We ran optB88-vdW//rev-vdW-DF2 on dissociation of adsorbed CH₃OH into adsorbed CH₃ and OH on Rh(111) with 1.9 cyclopentadienyl (Cp) per nm² already adsorbed (A = 1.57 nm²) (remark: the same calculation in rev-vdW-DF2 missed its lab check on clean surfaces' barriers; a lower path, on which other bonds change too, may exist; it binds differently on the clean surface; the clean surface's cell may differ in width) and found that its transition-state energy relative to that on the clean surface, both referenced to the gas phase is 0.24 eV.
When decomposition of Si₃H₈* to SiH₃SiH₂SiH₂* + H* on Ni/Si-terminated NiSi(111) preloaded with 1.9 (Cp)/nm² (A = 1.54 nm²) is calculated with RPBE//rev-vdW-DF2 (remark: getting through the layer probably has a higher barrier; the clean surface's cell may differ in width), the transition-state energy relative to that on the clean surface, both referenced to the gas phase is 0.24 eV.
When the elementary step SiCl₄* → SiCl₃* + Cl* on Si-terminated WSi₂(112) (tetragonal phase) at an initial Cl* coverage of 4.8 nm⁻² (A = 1.24 nm²) is calculated with rev-vdW-DF2 (remark: this method missed its lab check on clean surfaces' barriers; the barrier may be too high, as the path starts above the reactants' lowest state; the surface itself rearranges; the layer rearranges into a higher form than its reference, and a lower one may exist; the clean surface's value is doubtful), the transition-state energy relative to that on the clean surface, both referenced to the gas phase is 1.40 eV.
When CH₃CH₂I(ads) → CH₂CH₂I(ads) + H(ads) on Mo(110) at a N(CH₃)₂ precoverage of 4.5 nm⁻² (A = 1.12 nm²) is calculated with rev-vdW-DF2 (remark: this method missed its lab check on clean surfaces' barriers; the layer rearranges into a higher form than its reference, and a lower one may exist; a lower path, on which other bonds change too, may exist; the clean surface's value is doubtful; a reactant or product has no intact minimum), the transition-state energy relative to that on the clean surface, both referenced to the gas phase is 1.79 eV.
When Ir(CH₂CHCH₂)₃(ads) → Ir(CH₂CHCH₂)₂(CH₂CCH₂)(ads) + H(ads) on Ir(111) at a CO precoverage of 5.6 nm⁻² (A = 1.61 nm²) is calculated with rev-vdW-DF2 (remark: this method missed its lab check on clean surfaces' barriers; the barrier may be too low, as DFT didn't follow the whole path; it binds differently on the clean surface), the transition-state energy relative to that on the clean surface, both referenced to the gas phase is 0.38 eV.
When the reaction H2* → 2 H* on Si-terminated TaSi2(10-12) precovered with 15.7 H per nm² (A = 1.53 nm²) is calculated with r2SCAN+rVV10//rev-vdW-DF2 (remark: the same calculation in rev-vdW-DF2 missed its lab check on clean surfaces' barriers; the layer has a lower arrangement that the search missed; the surface itself rearranges; counts from the reactant's rearranged layer; the search may have missed a lower arrangement of the layer; DFT didn't follow the whole path; the clean surface's value is doubtful), the transition-state energy relative to that on the clean surface, both referenced to the gas phase is 0.41 eV.
We ran r2SCAN+rVV10//rev-vdW-DF2 on the dissociation of adsorbed SiHCl₃ into adsorbed SiHCl₂ and Cl on the Si-terminated C54-TiSi₂(111) surface precovered with 3.7 N(CH₃)₂/nm² (A = 1.36 nm²) (remark: the same calculation in rev-vdW-DF2 missed its lab check on clean surfaces' barriers; the barrier may be too high, as the path starts above the reactants' lowest state; the surface itself rearranges; only an estimate, as no saddle converged; it binds differently on the clean surface) and found that its transition-state energy relative to that on the clean surface, both referenced to the gas phase is 0.40 eV.
When the surface reaction SiHCl₃(ads) → SiCl₃(ads) + H(ads) on Co/Si-terminated CoSi(100) initially covered with CH₂CHCH₂ at 3.4 per nm² (A = 1.17 nm²) is calculated with optB88-vdW//rev-vdW-DF2 (remark: the same calculation in rev-vdW-DF2 missed its lab check on clean surfaces' barriers; the layer rearranges into a higher form than its reference, and a lower one may exist; the clean surface's value is doubtful), the transition-state energy relative to that on the clean surface, both referenced to the gas phase is 0.30 eV.
When the elementary step Ru(CO)₅* → Ru(CO)₄* + CO* over Ru(0001) in the presence of 7.5 preadsorbed NH species per nm² (A = 1.59 nm²) is calculated with r2SCAN+rVV10//rev-vdW-DF2 (remark: the same calculation in rev-vdW-DF2 missed its lab check on clean surfaces' barriers; the layer has a lower arrangement that the search missed), the transition-state energy relative to that on the clean surface, both referenced to the gas phase is 0.34 eV.
When the reaction MoH2Cp2* → MoH2(cyclo[CCHCHCHCH])(Cp)* + H* on Si-terminated tetragonal MoSi2(112) precovered with 3.6 N(CH3)2 per nm² (A = 1.65 nm²) is calculated with RPBE//rev-vdW-DF2 (remark: it binds differently on the clean surface), the transition-state energy relative to that on the clean surface, both referenced to the gas phase is 2.51 eV.
We ran optB88-vdW//rev-vdW-DF2 on H loss from SiH₃CH₃* to give SiH₂CH₃* and H* on the Si-terminated (111) facet of CoSi₂ already carrying 9.9 Cl adatoms per nm² (A = 1.12 nm²) (remark: the same calculation in rev-vdW-DF2 missed its lab check on clean surfaces' barriers; the layer has a lower arrangement that the search missed; the surface itself rearranges; the layer rearranges into a higher form than its reference, and a lower one may exist; may include a further rebuilding of the surface; it binds differently on the clean surface) and found that its transition-state energy relative to that on the clean surface, both referenced to the gas phase is 2.03 eV.
When dissociation of adsorbed Si₂Cl₆ into 2 SiCl₃* on Si-terminated Mo₃Si(110) precovered with 3.0 CO nm⁻² (A = 1.35 nm²) is calculated with RPBE//rev-vdW-DF2 (remark: DFT didn't follow the whole path; it binds differently on the clean surface; the clean surface's value is doubtful), the transition-state energy relative to that on the clean surface, both referenced to the gas phase is 0.30 eV.
We ran r2SCAN+rVV10//rev-vdW-DF2 on the reaction Sc(Me-amd)Cp2* → ScCp2* + Me-amd* on Al/Sc-terminated Al3Sc(111) precovered with 10.3 Sc per nm² (2.03 nm² cell, Me-amd: N,N'-dimethylacetamidinate) (remark: the same calculation in rev-vdW-DF2 missed its lab check on clean surfaces' barriers; the barrier may be far too high, as the path may not begin at the reactant's lowest pose; it binds differently on the clean surface; the clean surface's value is doubtful) and found that its transition-state energy relative to that on the clean surface, both referenced to the gas phase is -2.24 eV.
We ran optB88-vdW//rev-vdW-DF2 on the reaction CO* → C* + O* on Si-terminated NiSi2(111) precovered with 15.6 Si per nm² (1.15 nm² cell) (remark: the same calculation in rev-vdW-DF2 missed its lab check on clean surfaces' barriers; the barrier may be too high, as the path starts above the reactants' lowest state; the surface itself rearranges; it binds differently on the clean surface) and found that its transition-state energy relative to that on the clean surface, both referenced to the gas phase is -0.50 eV.